Simulation summary

2×1-reconstructed clean Si(001), reaction PH2C(CH3)3(g) → PHC(CH3)3* + H* (dissociative adsorption) at neighbouring atoms of two dimers in one row (bare Si and bare Si), 2.36 nm² simulation cell by r2SCAN+rVV10 -> transition-state interatomic distance of the P–Si bond made in the reaction 2.26 Å, transition-state interatomic distance of the H–Si bond made in the reaction 1.80 Å, TS bond length of the P–H bond that is cleaved 1.78 Å, lower bound on the TS imaginary frequency 892 cm^-1